Simulation summary

Task: estimate the MACE-MPA-0 (machine-learned potential) result for WPtCu [P4/nmm].
Answer: elastic stiffness constant C44 72.58 GPa, polycrystalline Poisson's ratio ν (Hill average) 0.333, v_L (polycrystal) 4.228 km s⁻¹, transverse sound velocity v_t of the polycrystalline aggregate 2.117 km s⁻¹ and θ_D from elastic constants 288.6 K

Q: What does MACE-MPA-0+D3(BJ) (machine-learned potential) give for RbCl3 [R-3m]?
A: The elastic stiffness constant C44 is 2.18 GPa, the polycrystalline Poisson's ratio ν (Hill average) is 0.396, the v_L (polycrystal) is 2.948 km s⁻¹, the transverse sound velocity v_t of the polycrystalline aggregate is 1.226 km s⁻¹ and the θ_D from elastic constants is 116.5 K.